Computed values

We ran DFT (r2SCAN) on CoFeS₄ in P2/m and found that its mean interband ε2 from 800 to 2500 nm is 7.8. When YTaRu₂ in P4/mmm is calculated with DFT (r2SCAN), the mean interband ε2 from 800 to 2500 nm is 31. We ran DFT (r2SCAN) on Zr₄InGe in P4/mcc and found that its mean interband ε2 from 800 to 2500 nm is 32. When HfTa₂Ga₄ in I4/mmm is calculated with DFT (r2SCAN), the mean interband ε2 from 800 to 2500 nm is 38. We ran DFT (r2SCAN) on hafnium indium carbide MAX phase in P6₃/mmc and found that its mean interband ε2 from 800 to 2500 nm is 20. We ran DFT (r2SCAN) on Mg₆AuIn in P4/mmm and found that its mean interband ε2 from 800 to 2500 nm is 48. We ran DFT (r2SCAN) on Sc₆CuC₄ in Cmcm and found that its mean interband ε2 from 800 to 2500 nm is 17. We ran DFT (r2SCAN) on HfNi₃Ga₂ in P6₃/mmc and found that its mean interband ε2 from 800 to 2500 nm is 30. We ran r²SCAN+rVV10 on Y₆As₂Te₃S in C2/m and found that its mean interband ε2 from 800 to 2500 nm is 13. When Ti₄MnIr₅ in P4/mmm is calculated with DFT (r2SCAN), the mean interband ε2 from 800 to 2500 nm is 28. When Ti₂Cd in I4/mmm is calculated with DFT (r2SCAN), the mean interband ε2 from 800 to 2500 nm is 42. When BaPtSn₂Ge in I4mm is calculated with DFT (r2SCAN), the mean interband ε2 from 800 to 2500 nm is 33. When CrB-type ThRh is calculated with DFT (r2SCAN), the mean interband ε2 from 800 to 2500 nm is 23. When Mg₂Ru₅AlP₂ in P4/mbm is calculated with DFT (r2SCAN), the mean interband ε2 from 800 to 2500 nm is 24. When HfPt₆Zn₅ in Cmmm is calculated with DFT (r2SCAN), the mean interband ε2 from 800 to 2500 nm is 29. When Zr₃Cu₄Si₂ in P6̄2m is calculated with DFT (r2SCAN), the mean interband ε2 from 800 to 2500 nm is 28.